Simulation summary

Task: estimate the PBEsol ΔSCF on r2SCAN+rVV10 geometries result for a surface Mo atom (bonded to O and 10 Mo, and to O of the adsorbate; 1.1 Å below the adsorbate-free surface's top heavy atom; one of 2 alike) beside reacted SiMe3(OMe) (split into C3H9Si (on O) and CH3O (on Mo)) on (110) surface of molybdenum with a 2×1 superstructure of oxygen in threefold hollows at half-monolayer coverage (surface concentration Γ = 0.89 nm⁻²) (remark: its lab check passed, but had no case like this; other products may be lower).
Answer: Fermi-referenced Mo 3d5/2 XPS binding energy calibrated to a single measured peak 228.11 eV and Mo 3d5/2 core-level shift with respect to the substrate line 0.21 eV